{"compound": "Be3N2", "space_group": "P63/mmc", "system": "+2.4% biaxial strain in the (0001) plane, other dimensions held", "method": "PET-OMAD-S (machine-learned potential)", "lowest optical phonon at the zone centre (negative if imaginary) [cm⁻¹]": 201.7}
{"compound": "TiPdZnAl", "space_group": "F-43m", "method": "HSE06 hybrid DFT", "volume [Å³/atom]": 14.9}
{"compound": "Au1 Ca1 Cu1 Si2", "space_group": "I4̄m2", "method": "GGA-PBEsol", "resistivity at 300 K [μΩ cm]": 10.3}
{"compound": "Li2Sr2PSb", "space_group": "P-6m2", "method": "GGA-PBEsol", "bulk modulus [GPa]": 41}
{"compound": "Hf3 S6 Ta1 Te2", "space_group": "C2/m", "method": "r2SCAN+D3(BJ)", "density [g/cm³]": 6.743, "mean distance to the nearest neighbour [Å]": 2.553, "lattice constant a [Å]": 12.56, "lattice constant b [Å]": 7.245, "lattice constant c [Å]": 6.299, "β of the conventional cell [°]": 90.24}
{"compound": "K2 Pt1 Se2", "space_group": "Cmc2₁", "method": "TM", "electron effective mass [m_e]": 0.62}
{"compound": "Lu2 Se7 Si2", "space_group": "C2/m", "method": "r2SCAN meta-GGA", "electron effective mass [m_e]": 0.31}
{"compound": "SnCdHgZnS4", "space_group": "Pm", "method": "r2SCAN meta-GGA", "bulk modulus [GPa]": 21}
{"compound": "C1 Hf3 N3 Zr1", "space_group": "Pm3̄m", "method": "GGA-PBEsol", "density of states within about 0.2 eV of the Fermi level [states/eV per atom]": 0.275}
{"compound": "Al3 Pt4 Ti1", "space_group": "I4/mmm", "method": "GGA-PBEsol", "density of states within about 0.2 eV of the Fermi level [states/eV per atom]": 0.443}
{"compound": "Ga1 Ge1 Ru1", "space_group": "F4̄3m", "method": "PBEsol+DMFT", "largest lasting moment of a d shell in the paramagnet [μB]": 0.071, "largest instantaneous moment of a d shell [μB]": 1.423, "mass enhancement of the quasiparticles": 1.098}
{"compound": "Ag1 Al1 Se1 Te1", "space_group": "Cc", "method": "HSE06 hybrid DFT", "computed band gap [eV]": 2.11}